Calculated properties

compound & space group & case & functional & remark & V/N [Å³ per atom] \\
\hline
WNbCSn & P-3m1, No. 164 & - & DFT-r2SCAN & - & 15.3 \\
Ru2Sc3Al & P4/mmm, No. 123 & - & WC & - & 17.1 \\
NbTiSe4 & P2/m, No. 10 & +1% biaxial strain in the (001) plane & GFN1-xTB (tight binding) & doubtful: it relaxed to a cell whose proportions differ from the given one's by over 8% & 17.8 \\
Zn4MgS3Se2 & R3m, No. 160 & - & PBEsol+D3(BJ) & - & 20.5 \\